First-principles data

CsKAs2O4 (C2), on the lattice of CsKSb2O4 / r²SCANh / calculated electronic band gap: 3.55 eV
In2LuAlS6 (R3) / HSE06 / E_f: -1.12 eV/atom
tetragonal HfTiTaPd (#99) / AM05+SOC (remark: doubtful: it includes the strain energy of another functional's geometry) / E_f: -0.32 eV/atom
HgSc4As4Se (R3m) / PBEsol / mean atomic volume: 27.8 Å^3/atom
TiWCu2Ge4 (P4mm) / r2SCAN / mean atomic volume: 14.6 Å^3/atom
RbMgTlF4 (I4mm), -2.4% biaxial strain in the (001) plane / LDA / energy relative to the unstrained structure: 8.310 meV atom⁻¹ / mean in-plane stress σ_∥ (positive = tensile): -3.504 GPa
orthorhombic Al4P2AsSb (#38) / PBEsol / incompressibility: 72 GPa
NaAlSnPbO6 (R3) / PBEsol (remark: doubtful) / m_h* (harmonic average over directions): 3.075 mₑ
triclinic WNbZrSnS8 (#2) / SevenNet-l3i5 (machine-learned potential) (remark: without LO-TO splitting) / ω_max(Γ): 323 cm^-1
tetragonal ZrTiNi (#129) / PET-OMat-S (machine-learned potential) / incompressibility: 122 GPa
trigonal BaPBiO6 (#149), lattice parameters set to BaVBiO6 values / r2SCAN / min. optical phonon freq. at Γ (imag. as negative): 83.44 cm^-1
tetragonal ScTiCu4In2 (#123) / HSE06 / mean atomic volume: 15.7 Å^3/atom
Cu2SiSe3 (Imm2), on the lattice of Cu2SiS3 / r2SCAN / mean nearest-neighbour distance: 2.212 Å / average of the 4 shortest interatomic distances from the Se site: 2.249 Å
monoclinic Cs2Al2P2S (#12), under biaxial strain of +2% in the (001) plane / PET-OMat-S (machine-learned potential) / min. optical phonon freq. at Γ (imag. as negative): 45.42 cm^-1
Lu5ScTaO12 (P1) / HSE06 (remark: doubtful: the cells may differ in a second way, such as a distortion that only some of them made, so their differences needn't come from the stated change) / energy relative to the composition-weighted average of Sc6TaO12 and Lu6TaO12 in their R-3 forms: 1.971 meV atom⁻¹
tetragonal VMn2 (#139) / HSE06 / incompressibility: 263 GPa